Computed values

We ran r2SCAN meta-GGA on ZnIrPt$_{2}$ (Cmmm, no. 65) and found that its λ is 0.383 and its electron MFP at 300 K is 7.907 nm.

We ran r2SCAN meta-GGA on PtAl7 (P2/m) and found that its λ is 0.474 and its electron MFP at 300 K is 11.69 nm.

When Heusler InAg$_{2}$Y is calculated with DFT (PBEsol), the λ is 0.400 and the electron MFP at 300 K is 8.064 nm.

When MoW$_{2}$TaAs$_{4}$ (Pmm2, no. 25) (on the lattice of TaW2MoP4) is calculated with DFT (PBEsol), the λ is 0.272 and the electron MFP at 300 K is 8.556 nm.

When NiIrSi$_{2}$ (Pmm2, no. 25) is calculated with r2SCAN meta-GGA, the λ is 0.597 and the electron MFP at 300 K is 8.213 nm.

When PdAl3 (P21/m) is calculated with DFT (PBEsol), the λ is 0.356 and the electron MFP at 300 K is 11.64 nm.

When ZrTiNb2N2 (Pm) (on the lattice of ZrTiMo2N2) is calculated with DFT (PBEsol), the λ is 0.264 and the electron MFP at 300 K is 7.548 nm.

We ran r2SCAN meta-GGA on SnCu$_{4}$Pd (F$\bar{4}$3m, no. 216) and found that its λ is 0.610 and its electron MFP at 300 K is 4.944 nm.

When MoCu2 (Fd-3m) (on the lattice of MoNi2) is calculated with DFT (PBEsol), the λ is 0.314 and the electron MFP at 300 K is 5.261 nm.

We ran DFT (PBEsol) on WN (Cm) and found that its λ is 0.137 and its electron MFP at 300 K is 18.29 nm.

When Ru$_{7}$Nb (Cmm2, no. 35) is calculated with r2SCAN meta-GGA, the λ is 0.600 and the electron MFP at 300 K is 4.360 nm.

We ran r2SCAN meta-GGA on La2AgAu (Amm2) (remark: doubtful) and found that its λ is 0.433.

When NbZr$_{2}$CN (C2, no. 5) is calculated with r2SCAN meta-GGA, the λ is 0.318 and the electron MFP at 300 K is 6.112 nm.

When MoNbN (Pmn2$_{1}$, no. 31) is calculated with r2SCAN meta-GGA, the λ is 1.035 and the electron MFP at 300 K is 2.133 nm.

We ran DFT (PBEsol) on Mo$_{2}$TiTa (Cmmm, no. 65) (on the lattice of TaWMo2) and found that its λ is 0.796 and its electron MFP at 300 K is 4.155 nm.

When InCu$_{3}$ (Pm$\bar{3}$m, no. 221) is calculated with r2SCAN meta-GGA, the λ is 0.339 and the electron MFP at 300 K is 15.36 nm.